compound, space group, case, theory, remark, result
bixbyite yttrium sesquioxide, -, "N substitutional on O paired with a Hf substitutional on Y, charge +1, C1 symmetry, atom: the defect's N, with 1 Hf, 3 Y and 2 O as neighbours", DFT (r2SCAN), -, on-site force constant along the stiffest axis (all other atoms fixed) 16.4 eV/Å²; self-force constant along the middle principal axis with the rest of the lattice frozen 6.49 eV/Å²; on-site force constant along the softest direction (all other atoms fixed) 6.20 eV/Å²
wurtzite AlN, P63mc, "Ti on Al's site next to interstitial H, charge 0, Cs symmetry, atom: the defect's H, with 1 Ti and 2 Al as neighbours", DFT (r2SCAN), -, "on-site force constant along the stiffest axis (all other atoms fixed) 12.2 eV/Å²; self-force constant along the middle principal axis with the rest of the lattice frozen 7.64 eV/Å²; on-site force constant along the softest direction (all other atoms fixed) 5.63 eV/Å²; ΔZPE (H − D, harmonic approximation) 81 meV"
beta-gallium sesquioxide, C2/m, "H interstitial paired with a Hf substitutional on Ga, charge 0, at a 6-fold site of Ga, Cs symmetry, atom: the defect's H, with 2 Ga, 1 Hf and 4 O as neighbours", DFT (r2SCAN), -, "on-site force constant along the stiffest axis (all other atoms fixed) 8.43 eV/Å²; self-force constant along the middle principal axis with the rest of the lattice frozen 5.89 eV/Å²; on-site force constant along the softest direction (all other atoms fixed) 4.68 eV/Å²; ΔZPE (H − D, harmonic approximation) 70 meV"
4H-carborundum, P6₃mc, "B substitutional on Si paired with an Al substitutional on Si, 4H polytype, charge 0, Cs symmetry, atom: the defect's B, with 3 C as neighbours", DFT (r2SCAN), the structure may be metastable in r2SCAN, on-site force constant along the stiffest axis (all other atoms fixed) 24.0 eV/Å²; self-force constant along the middle principal axis with the rest of the lattice frozen 19.3 eV/Å²; on-site force constant along the softest direction (all other atoms fixed) 8.76 eV/Å²
β-Si3N4, P63/m, "C on Si's site next to Ti on Si's site, charge -2, C1 symmetry, atom: the defect's C, with 3 N and 1 Ti as neighbours", DFT (r2SCAN), "the ground state's spin is unsure; the defect has a further local mode, which wasn't calculated; further local modes may be missing", on-site force constant along the stiffest axis (all other atoms fixed) 33.4 eV/Å²; self-force constant along the middle principal axis with the rest of the lattice frozen 24.4 eV/Å²; on-site force constant along the softest direction (all other atoms fixed) 19.1 eV/Å²
wurtzite gallium mononitride, -, "N self-interstitial paired with an Al substitutional on Ga, charge -1, C1 symmetry, atom: the defect's N, with 1 N, 2 Ga and 1 Al as neighbours", DFT (r2SCAN), -, on-site force constant along the stiffest axis (all other atoms fixed) 45.3 eV/Å²; self-force constant along the middle principal axis with the rest of the lattice frozen 20.4 eV/Å²; on-site force constant along the softest direction (all other atoms fixed) 8.38 eV/Å²
c-elemental silicon, -, "F interstitial paired with a F interstitial, charge 0, C2h symmetry, atom: one of the defect's two F, with 2 Si as neighbours", DFT (r2SCAN), further local modes may be missing, on-site force constant along the stiffest axis (all other atoms fixed) 15.4 eV/Å²; self-force constant along the middle principal axis with the rest of the lattice frozen 9.84 eV/Å²; on-site force constant along the softest direction (all other atoms fixed) 1.52 eV/Å²
alpha-aluminum(III) oxide, R3̄c, "N substitutional on O paired with a N substitutional on O, charge 0, C1 symmetry, atom: the other of the defect's two N, with 1 N and 3 Al as neighbours", DFT (r2SCAN), -, on-site force constant along the stiffest axis (all other atoms fixed) 31.6 eV/Å²; self-force constant along the middle principal axis with the rest of the lattice frozen 23.2 eV/Å²; on-site force constant along the softest direction (all other atoms fixed) 10.7 eV/Å²
monoclinic HfO2, P21/c, "C on O's site next to interstitial Cu, charge -1, at a 4-fold site of O, C1 symmetry, atom: the defect's C, with 1 Cu and 4 Hf as neighbours", DFT (r2SCAN), -, on-site force constant along the stiffest axis (all other atoms fixed) 30.2 eV/Å²; self-force constant along the middle principal axis with the rest of the lattice frozen 23.3 eV/Å²; on-site force constant along the softest direction (all other atoms fixed) 15.5 eV/Å²
rock-salt magnesium monoxide, -, "Na substitutional on Mg paired with a B substitutional on Mg, charge 0, Cs symmetry, atom: the defect's B, with 3 O, 1 Na and 2 Mg as neighbours", DFT (r2SCAN), -, on-site force constant along the stiffest axis (all other atoms fixed) 44.4 eV/Å²; self-force constant along the middle principal axis with the rest of the lattice frozen 37.1 eV/Å²; on-site force constant along the softest direction (all other atoms fixed) 17.2 eV/Å²
monoclinic zirconium(IV) oxide, -, "N substitutional on O, charge -1, at a 4-fold site of O, C1 symmetry, atom: the defect's N, with 4 Zr and 1 O as neighbours", DFT (r2SCAN), -, on-site force constant along the stiffest axis (all other atoms fixed) 21.1 eV/Å²; self-force constant along the middle principal axis with the rest of the lattice frozen 16.5 eV/Å²; on-site force constant along the softest direction (all other atoms fixed) 14.0 eV/Å²
α-quartz SiO2, P3221, "C on Si's site next to Sn on Si's site, charge +1, C1 symmetry, atom: the defect's C, with 3 O as neighbours", DFT (r2SCAN), -, on-site force constant along the stiffest axis (all other atoms fixed) 77.3 eV/Å²; self-force constant along the middle principal axis with the rest of the lattice frozen 69.6 eV/Å²; on-site force constant along the softest direction (all other atoms fixed) 19.7 eV/Å²
zinc-blende Si₀.₅Ge₀.₅, -, "H interstitial paired with a H interstitial, an ordered alloy, charge 0, C2v symmetry, atom: the other of the defect's two H, with 1 H as neighbours", DFT (r2SCAN), -, "on-site force constant along the stiffest axis (all other atoms fixed) 28.9 eV/Å²; self-force constant along the middle principal axis with the rest of the lattice frozen 0.95 eV/Å²; on-site force constant along the softest direction (all other atoms fixed) 0.72 eV/Å²; ΔZPE (H − D, harmonic approximation) 53 meV"
germanium-I, -, "N substitutional, at the measured lattice, charge -1, C3v symmetry, atom: the defect's N, with 3 Ge as neighbours", DFT (r2SCAN), may depend on the cell's size and k-points, on-site force constant along the stiffest axis (all other atoms fixed) 15.0 eV/Å²; self-force constant along the middle principal axis with the rest of the lattice frozen 14.9 eV/Å²; on-site force constant along the softest direction (all other atoms fixed) 1.65 eV/Å²
bixbyite In2O3, Ia-3, "Al on In's site next to interstitial H, charge +1, C1 symmetry, atom: the defect's Al, with 6 O and 1 H as neighbours", DFT (r2SCAN), -, on-site force constant along the stiffest axis (all other atoms fixed) 16.2 eV/Å²; self-force constant along the middle principal axis with the rest of the lattice frozen 14.0 eV/Å²; on-site force constant along the softest direction (all other atoms fixed) 10.3 eV/Å²